Calculated properties

formula, space group, case, functional, remark, result
α-cristobalite SiO₂(101) surface with 4.9 single silanol groups per nm², -, "band of the rock of CH3 bonded to Si (mixed with the antisymmetric Si-C stretch of CH3 bonded to Si; motion of the slab's own bonds; the 3rd highest in wavenumber of 3 such; 2 modes per cell) at the reacting site before the step O-SiMe3* + SiH2Cl2 → O-SiH2Cl* + SiMe3Cl (earlier: SiMe3(NMe2) binds at O-H and loses NMe2 as HNMe2), supercell cross-section 1.6 nm²", rev-vdW-DF2, "such values missed their lab check in r2SCAN+rVV10; less sure, as it couples to atoms that were held", harmonic wavenumber (intensity-weighted mean) 659 cm-1
otherwise H-covered Si(110), -, "band of the Si-H stretch of SiH bonded to three Si (2 modes per cell) beside the reacting site before the step Ga(CH3)3(g) → Ga(CH3)2* + CH3* (at two bonded surface atoms (bare Si and bare Si)), 1.3 nm² cell", r2SCAN+rVV10, -, harmonic wavenumber (intensity-weighted mean) 2156 cm-1; anharmonic wavenumber (Morse estimate) 2077 cm-1; harmonic wavenumber with D in place of H 1551 cm-1
β-Si3N4(0001) with 6.0 NH2 and 6.0 NH per nm², -, "band of the wag of NH2 bonded to Ru and Si (one mode per cell) at the reacting site after the step Ru(dmbd)(CO)3 → Ru(dmbd)(CO)2* + CO (dmbd = 2,3-dimethylbutadiene), 1.5 nm² cell", r2SCAN+rVV10, such values missed their lab check in r2SCAN+rVV10; the product may have lower forms, harmonic wavenumber 948 cm-1
bare Rh(111) surface, -, "band of the bend of CH bonded to two C and Rh (mixed with the C-C stretch of CH bonded to two C and Rh; the 4th highest in wavenumber of 6 such; 2 modes per cell) at the reacting site before the step C5H5* + H* → CpH (earlier: CpH dissociates at a bond to H), supercell cross-section 1.0 nm²", rev-vdW-DF2, such values missed their lab check in r2SCAN+rVV10, harmonic wavenumber (intensity-weighted mean) 925 cm-1
bare Mo(110), -, "band of the bend of CH bonded to two C and Co (the 6th highest in wavenumber of 6 such; 5 modes per cell) at the reacting site after the step CoCp(CO)2 → Co(C5H5)(CO)* + CO*, 1.1 nm² cell", rev-vdW-DF2, such values missed their lab check in r2SCAN+rVV10; the product may have lower forms, harmonic wavenumber (intensity-weighted mean) 799 cm-1
hydroxylated (-111) surface of monoclinic HfO₂ with 2.3 terminal OH/nm² and 2.3 bridging OH/nm², -, "band of the bend of OH bonded to Hf and Mo (mixed with the Hf-O stretch of OH bonded to Hf and Mo; the lower in wavenumber of 2 such; one mode per cell) at the reacting site after the step O-MoF5* + H2O → O-MoF4(OH)* + HF (earlier: MoF6 binds at O-H and loses F as HF), supercell cross-section 1.3 nm²", DFT-PBEsol, "such values missed their lab check in r2SCAN+rVV10; other bonds also changed, which the equation doesn't show; the product may have lower forms; less sure, as it couples to atoms that were held", harmonic wavenumber 407 cm-1
amorphous InGaZnO4 with 6.9 OH per nm², -, "band of the antisymmetric deformation of CH3 bonded to C (2 modes per cell) at the reacting site after the step O-H* + ZnEt2 → O-ZnEt* + C2H6, 1.2 nm² cell", rev-vdW-DF2, "such values missed their lab check in r2SCAN+rVV10; one small patch, and a learned potential made the glass; the product may have lower forms", harmonic wavenumber (intensity-weighted mean) 1443 cm-1
Mg1 O1, -, "defect pair of substitutional sodium on the magnesium site and a hydrogen interstitial, charge 0, Cs symmetry, local vibrational mode: the highest of 3, mainly a stretch of O-H", HSE06 at r2SCAN's lattice, -, harmonic wavenumber 3710 cm-1
diamond (C), -, "defect pair of sulfur on a lattice site and a hydrogen interstitial, charge +1, C3v symmetry, local vibrational mode: the highest of 2, mainly a stretch of S-H", PBEsol at r2SCAN's lattice, -, harmonic wavenumber 3029 cm-1
InP(110) (bare), -, "band of the rock of CH3 bonded to Si (mixed with the antisymmetric Si-C stretch of CH3 bonded to Si; the 4th highest in wavenumber of 4 such; 2 modes per cell) at the reacting site after the step SiMe3(NMe2) → SiMe3* + NMe2*, supercell cross-section 1.5 nm²", r2SCAN+rVV10, the product may have lower forms, harmonic wavenumber (intensity-weighted mean) 702 cm-1; harmonic wavenumber with D in place of H 539 cm-1
As1 Ga1, -, "defect pair of substitutional nitrogen on the arsenic site and substitutional sulfur on the arsenic site, charge +1, Cs symmetry, local vibrational mode: the 2nd highest of 3", RPBE at r2SCAN's lattice, the cell may be too small, "harmonic wavenumber (64-site cell, one k-point) 450 cm-1"
diamond-cubic Ge, Fd-3m, "P on Ge's site next to Si on Ge's site, at the measured lattice, charge +1, C3v symmetry, local vibrational mode: the 3rd highest of 3, 2-fold degenerate", DFT-PBEsol, -, "harmonic wavenumber (64-site cell, one k-point) 322 cm-1"
wurtzite GaN, P63mc, "P on N's site next to S on N's site, charge +1, C1 symmetry, local vibrational mode: the 2nd highest of 3, in a phonon gap", HSE06 at r2SCAN's lattice, "its lab check passed, but had no case like this", harmonic wavenumber 482 cm-1
bare Ir(111) surface, -, "band of the O-H stretch of OH bonded to two Ir (one mode per cell) at the reacting site before the step OH* → O* + H* (earlier: OH is adsorbed alone), supercell cross-section 1.0 nm²", rev-vdW-DF2, such values missed their lab check in r2SCAN+rVV10, harmonic wavenumber 3489 cm-1
"hydroxylated α-Al2O3(0001), with 15.3 bridging OH per nm²", -, "band of the O-H stretch of weakly hydrogen-bonded OH bonded to two Al (3 modes per cell) at the reacting site after the step O-H* + HfI4 → O-HfI3* + HI, 1.4 nm² cell", rev-vdW-DF2, such values missed their lab check in r2SCAN+rVV10; the product may have lower forms, harmonic wavenumber (intensity-weighted mean) 3600 cm-1